Computed values

Formula	Case	Method	Remark	Result
cleavage by HF in water of the Si–N bond of a corner SiF-NH unit in the silicon nitride cage cluster Si4(NH)6 with its remaining corners capped by H	extra explicit waters: 3, etchant: 1 M, mechanism: associative, path: alternative to the lowest found	ωB97M-V/C-PCM//B3LYP-D4	this method missed its lab check; ωB97M-V's Si-N barriers are far below those from measured etch rates	Gibbs free energy barrier at 25 °C (largest rise from the reactants or any preceding minimum) 53.6 kJ mol⁻¹
H3PO4-mediated W–O bond scission in the WO3 model cluster WO2(OH)-OWO2OH in water	1 M etchant, 3 extra explicit solvent waters, competing path to the lowest found, bond from metal to incoming group forms first	ωB97M-V/SMD//B3LYP-D4	this method missed its lab check; the metal has fewer neighbors than in many solids, so may react far more easily than its film; the metal may hold too few waters; ωB97M-V's barriers on metals are below measured ones; forms with a further bridge, which can be much lower, were left out	Gibbs free energy barrier at 25 °C (largest rise from the reactants or any preceding minimum) 45.1 kJ mol⁻¹
aqueous oxidation of the Si-Si bond of Si(GeH3)(SiH3)(OH)-SiH3 (a cluster model of SiGe) by peracetic acid	with 3 extra water molecules treated explicitly, 1 mol L⁻¹ etchant, oxidation via a multistep mechanism	ωB97M-V/C-PCM//B3LYP-D4	this method missed its lab check	Gibbs free energy barrier at 25 °C (largest rise from the reactants or any preceding minimum) 100.4 kJ mol⁻¹; log10 of the Eyring rate constant per bond (s⁻¹) at 25 °C and 1 M etchant -4.8
the aqueous cleavage of the Ga-O bond of Ga(OH)2(H2O)-OSn(OH)3 (a cluster model of an oxide of In, Ga, Zn or Sn, such as IGZO or ITO) by OH⁻	3 further explicit waters, etchant at 1 mol/L, hydrolysis	PBE0-D3(BJ)/SMD//B3LYP-D4	this method missed its lab check; the metal has fewer neighbors than in many solids, so may react far more easily than its film; the metal may hold too few waters; ωB97M-V's barriers on metals are below measured ones; forms with a further bridge, which can be much lower, were left out	Gibbs free energy barrier at 25 °C (largest rise from the reactants or any preceding minimum) 25.2 kJ mol⁻¹; log10 of the Eyring rate constant per bond (s⁻¹) at 25 °C and 1 M etchant 8.4
H3O⁺-promoted hydrolysis of the Si–O bond of the SiGe oxide model cluster Si(OH)3-OGe(OH)3 in water	with 3 extra explicit water molecules and 1 M etchant, via an associative route	ωB97M-V/SMD//B3LYP-D4	this method missed its lab check; probably too high, as the hydronium must stay beside the bond	Gibbs free energy barrier at 25 °C (largest rise from the reactants or any preceding minimum) 83.0 kJ mol⁻¹; log10 of the Eyring rate constant per bond (s⁻¹) at 25 °C and 1 M etchant -1.8; common logarithm of the per-bond second-order rate constant k_2 in L mol⁻¹ s⁻¹ (Eyring theory, 25 °C, infinite dilution) -1.8
breaking of the silicon–silicon bond in SiH2(OH)-Si(GeH3)3 (a molecular model of SiGe) by the OH⁻ ion in water	with 3 extra explicit water molecules and 1 M etchant, via an associative route	r²SCAN-D4/SMD//B3LYP-D4	this method missed its lab check	Gibbs free energy barrier at 25 °C (largest rise from the reactants or any preceding minimum) 52.7 kJ mol⁻¹; log10 of the Eyring rate constant per bond (s⁻¹) at 25 °C and 1 M etchant 3.6
the aqueous cleavage of the Si-Si bond of Si(SiH3)2(OH)-SiH3 (a cluster model of silicon) by F⁻	3 further explicit waters, etchant at 1 mol/L, an alternative to the lowest path found, associative path	PBE0-D3(BJ)/SMD//B3LYP-D4	this method missed its lab check; rough, as a constrained structure stands in for a saddle	Gibbs free energy barrier at 25 °C (largest rise from the reactants or any preceding minimum) 79.4 kJ mol⁻¹
NH2O⁻-induced Si–C bond scission in SiF3–CH3 (low-k OSG cluster model) in aqueous solution	with 3 extra explicit water molecules and 1 M etchant, via an associative route	DLPNO-CCSD(T)/CBS//B3LYP-D4 plus ωB97M-V/SMD solvation	this method missed its lab check	Gibbs free energy barrier at 25 °C (largest rise from the reactants or any preceding minimum) 136.5 kJ mol⁻¹; log10 of the Eyring rate constant per bond (s⁻¹) at 25 °C and 1 M etchant -11.1
the aqueous cleavage of the Si-N bond of Si(NH2)3-N(SiH3)2 (a cluster model of silicon nitride) by acid hydrolysis with H3O⁺	3 further explicit waters, etchant at 1 mol/L, associative path	ωB97M-V/SMD//B3LYP-D4	this method missed its lab check; probably overstates the barrier, as another protonated group would leave first; ωB97M-V's Si-N barriers are far below those from measured etch rates	Gibbs free energy barrier at 25 °C (largest rise from the reactants or any preceding minimum) 80.1 kJ mol⁻¹; log10 of the Eyring rate constant per bond (s⁻¹) at 25 °C and 1 M etchant -1.2
aqueous reaction in which HCl breaks the Ge-Ge bond of the Ge model cluster Ge(GeH3)(OH)2-GeH3	extra explicit H2O: 3, etchant: 1 M and preassociated, path: direct, adduct-free, not the lowest found	ωB97M-V/SMD//B3LYP-D4	this method missed its lab check; ωB97M-V's barriers for Ge and SiGe are far above those from measured etch rates	Gibbs free energy barrier at 25 °C (largest rise from the reactants or any preceding minimum) 133.9 kJ mol⁻¹
aqueous cleavage of the Si-Si bond of SiH-Si at a corner of a ten-atom cage cut from silicon and capped with H, as on a (111) face (a cluster model of silicon) by water	associative reaction in pure water with 3 more waters included explicitly	PBE0-D3(BJ)/SMD//B3LYP-D4	this method missed its lab check	Gibbs free energy barrier at 25 °C (largest rise from the reactants or any preceding minimum) 131.2 kJ mol⁻¹; log10 of the reaction rate per bond in 1/s from the Eyring equation for pure water at 25 °C -10.2
hydrolytic cleavage of the silicon–oxygen bond of the SiO2 model compound Si(OSiH3)2(OCH3)-OSiH3 facilitated by aqueous H3PO4	with 3 extra explicit water molecules and 1 M etchant, via an associative route	PBE0-D3(BJ)/SMD//B3LYP-D4	this method missed its lab check	Gibbs free energy barrier at 25 °C (largest rise from the reactants or any preceding minimum) 100.8 kJ mol⁻¹; log10 of the Eyring rate constant per bond (s⁻¹) at 25 °C and 1 M etchant -4.9
aqueous cleavage of the Sn-O bond of Sn(CH3)(OH)2-OSn(OH)2CH3 (a cluster model of a tin-oxo resist) by Cl⁻	3 additional explicit H₂O, etchant at 1 mol L⁻¹, path starting with binding of the new group at the metal center	LC-ωPBE-D3(BJ)/SMD//B3LYP-D4	this method missed its lab check; the metal has fewer neighbors than in many solids, so may react far more easily than its film; the metal may hold too few waters; ωB97M-V's barriers on metals are below measured ones; forms with a further bridge, which can be much lower, were left out	Gibbs free energy barrier at 25 °C (largest rise from the reactants or any preceding minimum) 31.4 kJ mol⁻¹; log10 of the Eyring rate constant per bond (s⁻¹) at 25 °C and 1 M etchant 7.3
the aqueous cleavage of the Al-O bond of [Al(OH)3-OSi(OH)3]⁻ (a cluster model of a silicate of Al) by H3PO4	3 further explicit waters, etchant at 1 mol/L, a path on which the metal first binds the new group	LC-ωPBE-D3(BJ)/SMD//B3LYP-D4	this method missed its lab check; the metal has fewer neighbors than in many solids, so may react far more easily than its film; the metal may hold too few waters; ωB97M-V's barriers on metals are below measured ones; forms with a further bridge, which can be much lower, were left out	Gibbs free energy barrier at 25 °C (largest rise from the reactants or any preceding minimum) 44.6 kJ mol⁻¹; log10 of the Eyring rate constant per bond (s⁻¹) at 25 °C and 1 M etchant 5.0
aqueous Ga–O cleavage reaction between NH2OH (reacting at its O site) and Ga(OH)2(H2O)-OGa(OH)2(H2O) (a molecular model of Ga2O3)	1 M etchant, 3 extra explicit solvent waters, competing path to the lowest found, bond from metal to incoming group forms first	PBE0-D3(BJ)/SMD//B3LYP-D4	this method missed its lab check; the metal has fewer neighbors than in many solids, so may react far more easily than its film; the metal may hold too few waters; ωB97M-V's barriers on metals are below measured ones; forms with a further bridge, which can be much lower, were left out	Gibbs free energy barrier at 25 °C (largest rise from the reactants or any preceding minimum) 44.2 kJ mol⁻¹
reaction of the OH⁻ anion with In(OH)2(H2O)–NH2 (model compound for InN) that cleaves the In–N linkage in water	hydrolysis reaction, 3 additional explicit waters, etchant concentration 1 mol/L	PBE0-D3(BJ)/SMD//B3LYP-D4	this method missed its lab check; the metal has fewer neighbors than in many solids, so may react far more easily than its film; the metal may hold too few waters; ωB97M-V's barriers on metals are below measured ones	Gibbs free energy barrier at 25 °C (largest rise from the reactants or any preceding minimum) 24.9 kJ mol⁻¹; log10 of the Eyring rate constant per bond (s⁻¹) at 25 °C and 1 M etchant 8.4
aqueous oxidation of the Si-As bond of Si(OH)3-AsH2 (a cluster model of arsenic-doped silicon) by H2O2	with 3 extra water molecules treated explicitly, 1 mol L⁻¹ etchant, oxidation via a multistep mechanism	LC-ωPBE-D3(BJ)/SMD//B3LYP-D4	this method missed its lab check	Gibbs free energy barrier at 25 °C (largest rise from the reactants or any preceding minimum) 110.3 kJ mol⁻¹; log10 of the Eyring rate constant per bond (s⁻¹) at 25 °C and 1 M etchant -6.5
HF-mediated Si–N bond cleavage in the Si(NH2)3-NH2 cluster model of SiN_x in water	with 3 extra explicit water molecules and 1 M etchant, via an associative route	ωB97M-V/SMD//B3LYP-D4	this method missed its lab check; ωB97M-V's Si-N barriers are far below those from measured etch rates	Gibbs free energy barrier at 25 °C (largest rise from the reactants or any preceding minimum) 16.5 kJ mol⁻¹; log10 of the Eyring rate constant per bond (s⁻¹) at 25 °C and 1 M etchant 9.9
the aqueous cleavage of the Ge-O bond of GeCl3-OGeH3 (a cluster model of GeO2) by HF2⁻	3 further explicit waters, etchant at 1 mol/L, associative path	ωB97M-V/C-PCM//B3LYP-D4	this method missed its lab check; rough, as its top isn't a saddle	Gibbs free energy barrier at 25 °C (largest rise from the reactants or any preceding minimum) 50.0 kJ mol⁻¹; log10 of the Eyring rate constant per bond (s⁻¹) at 25 °C and 1 M etchant 4.0
H3PO4-mediated Si–N bond cleavage in the SiH(OH)2-NHSiH3 cluster model of SiN_x in water	with 3 extra explicit water molecules and 1 M etchant, via an associative route	ωB97M-V/C-PCM//B3LYP-D4	this method missed its lab check; ωB97M-V's Si-N barriers are far below those from measured etch rates	Gibbs free energy barrier at 25 °C (largest rise from the reactants or any preceding minimum) 49.8 kJ mol⁻¹; log10 of the Eyring rate constant per bond (s⁻¹) at 25 °C and 1 M etchant 4.1
splitting of the silicon–nitrogen bond of Si(NH2)2-NH in the Si(NH2)2NH(SiH2NH) ring, a molecular model of silicon nitride, on reaction with HF in water	with 3 extra explicit water molecules and 1 M etchant, via an associative route	ωB97M-V/SMD//B3LYP-D4	this method missed its lab check; probably overstates the barrier, as another protonated group would leave first; ωB97M-V's Si-N barriers are far below those from measured etch rates	Gibbs free energy barrier at 25 °C (largest rise from the reactants or any preceding minimum) 20.8 kJ mol⁻¹; log10 of the Eyring rate constant per bond (s⁻¹) at 25 °C and 1 M etchant 9.1
the aqueous cleavage of the Si-N bond of Si(OH)2-NH in the ring Si(OH)2NH(SiH2NH) (a cluster model of silicon nitride) by OH⁻	3 further explicit waters, etchant at 1 mol/L, associative path	ωB97M-V/SMD//B3LYP-D4	this method missed its lab check; ωB97M-V's Si-N barriers are far below those from measured etch rates	Gibbs free energy barrier at 25 °C (largest rise from the reactants or any preceding minimum) 41.9 kJ mol⁻¹; log10 of the Eyring rate constant per bond (s⁻¹) at 25 °C and 1 M etchant 5.5; common logarithm of the per-bond second-order rate constant k_2 in L mol⁻¹ s⁻¹ (Eyring theory, 25 °C, infinite dilution) 5.6
aqueous cleavage of the Si-C bond of Si(OH)3-CH=CH2 (a cluster model of a low-k film, as made or after a plasma) by OH⁻	with 3 extra explicit water molecules and 1 M etchant, via an associative route	DLPNO-CCSD(T)/CBS//B3LYP-D4 plus ωB97M-V/SMD solvation	this method missed its lab check; B3LYP-D4 and ωB97M-V disagree, so the saddle may be misplaced	Gibbs free energy barrier at 25 °C (largest rise from the reactants or any preceding minimum) 111.4 kJ mol⁻¹; log10 of the Eyring rate constant per bond (s⁻¹) at 25 °C and 1 M etchant -6.7
cleavage of the Si–O bond in Si(CH3)(OH)2-OSi(OH)3, a molecular model of low-k organosilicate glass, by aqueous HF + H3O⁺	3 additional explicit water molecules, 1 M preassociated etchant, associative pathway	r²SCAN-D4/SMD//B3LYP-D4	this method missed its lab check	Gibbs free energy barrier at 25 °C (largest rise from the reactants or any preceding minimum) 52.4 kJ mol⁻¹; log10 of the reaction rate per bond in 1/s from the Eyring equation at 25 °C with the preassociated etchant complex at 1 M 3.6
Si-Si scission by HF2⁻(aq) (Si model cluster: SiH(OH)2-SiH3)	with 3 extra explicit water molecules and 1 M etchant, via an associative route	LC-ωPBE-D3(BJ)/SMD//B3LYP-D4	this method missed its lab check	Gibbs free energy barrier at 25 °C (largest rise from the reactants or any preceding minimum) 77.2 kJ mol⁻¹; log10 of the Eyring rate constant per bond (s⁻¹) at 25 °C and 1 M etchant -0.7
HF-mediated Ge–Si bond scission in the SiGe model cluster GeH3-SiH3 in water	3 extra explicit H2O, [etchant] = 1 M, direct route, no adduct	ωB97M-V/C-PCM//B3LYP-D4	this method missed its lab check; ωB97M-V's barriers for Ge and SiGe are far above those from measured etch rates	Gibbs free energy barrier at 25 °C (largest rise from the reactants or any preceding minimum) 185.1 kJ mol⁻¹; log10 of the Eyring rate constant per bond (s⁻¹) at 25 °C and 1 M etchant -19.6
HCl-mediated In–As bond scission in the InAs model cluster InCl2(H2O)-AsH2 in water	with 3 extra waters treated explicitly, 1 mol L⁻¹ preassembled etchant, metal first coordinates the incoming group	ωB97M-V/SMD//B3LYP-D4	this method missed its lab check; the metal has fewer neighbors than in many solids, so may react far more easily than its film; the metal may hold too few waters; ωB97M-V's barriers on metals are below measured ones	Gibbs free energy barrier at 25 °C (largest rise from the reactants or any preceding minimum) 51.0 kJ mol⁻¹; log10 of the reaction rate per bond in 1/s from the Eyring equation at 25 °C with the preassociated etchant complex at 1 M 3.9
attack of HF on Si(OH)3-OHf(OH)3 (a cluster representing hafnium silicate) that breaks the Si–O bond in water	extra explicit waters: 3, etchant: 1 M, mechanism: associative, path: alternative to the lowest found	LC-ωPBE-D3(BJ)/SMD//B3LYP-D4	this method missed its lab check; the metal has fewer neighbors than in many solids, so may react far more easily than its film; the metal may hold too few waters; forms with a further bridge, which can be much lower, were left out	Gibbs free energy barrier at 25 °C (largest rise from the reactants or any preceding minimum) 68.5 kJ mol⁻¹
the aqueous cleavage of the Si-O bond of Si(OSiH3)F2-OSiH3 (a cluster model of SiO2) by F⁻ with NH4⁺	3 further explicit waters, etchant at 1 mol/L, its parts already together, an alternative to the lowest path found, associative path	PBE0-D3(BJ)/SMD//B3LYP-D4	this method missed its lab check	Gibbs free energy barrier at 25 °C (largest rise from the reactants or any preceding minimum) 53.3 kJ mol⁻¹
aqueous Si–O cleavage reaction between NH2OH (reacting at its O site) and Si(OH)2F-OSiH3 (a molecular model of SiO2)	with 3 extra explicit water molecules and 1 M etchant, via an associative route	PBE0-D3(BJ)/SMD//B3LYP-D4	this method missed its lab check	Gibbs free energy barrier at 25 °C (largest rise from the reactants or any preceding minimum) 79.9 kJ mol⁻¹; log10 of the Eyring rate constant per bond (s⁻¹) at 25 °C and 1 M etchant -1.2
the aqueous cleavage of the Si-N bond of Si(OH)3-NHSiF3 (a cluster model of silicon nitride) by water	3 further explicit waters, in pure water, associative path	ωB97M-V/SMD//B3LYP-D4	this method missed its lab check; ωB97M-V's Si-N barriers are far below those from measured etch rates	Gibbs free energy barrier at 25 °C (largest rise from the reactants or any preceding minimum) 86.7 kJ mol⁻¹; log10 of the reaction rate per bond in 1/s from the Eyring equation for pure water at 25 °C -2.4
H3PO4-mediated Si–O bond scission in the SiO2 model cluster Si(OSiH3)2F-OSiH3 in water	with 3 extra explicit water molecules and 1 M etchant, via an associative route	r²SCAN-D4/SMD//B3LYP-D4	this method missed its lab check	Gibbs free energy barrier at 25 °C (largest rise from the reactants or any preceding minimum) 55.7 kJ mol⁻¹; log10 of the Eyring rate constant per bond (s⁻¹) at 25 °C and 1 M etchant 3.0